{"compound": "NaCl-type CuCl", "method": "CHGNet 0.3.0 (machine-learned potential)", "polycrystalline shear modulus in the Voigt-Reuss-Hill approximation [GPa]": 11.46, "VRH Young's modulus [GPa]": 32.24, "energy difference ΔE with respect to the wurtzite phase [meV/atom]": 163.5, "Poisson's ratio (Voigt–Reuss–Hill average)": 0.407, "longitudinal wave speed c_L in a polycrystal [km s⁻¹]": 3.856, "v_t (polycrystal) [km s⁻¹]": 1.527, "experiment": "CuCl (F-43m): shear modulus 8.9 GPa, Young's modulus 24.8 GPa; CuCl (zincblende, F-43m): Poisson's ratio 0.396 (Hill average from single-crystal stiffnesses, ultrasonic pulse), longitudinal speed of sound 3.512 km/s (Hill average from single-crystal stiffnesses, ultrasonic pulse), transverse speed of sound 1.456 km/s (Hill average from single-crystal stiffnesses, ultrasonic pulse)"}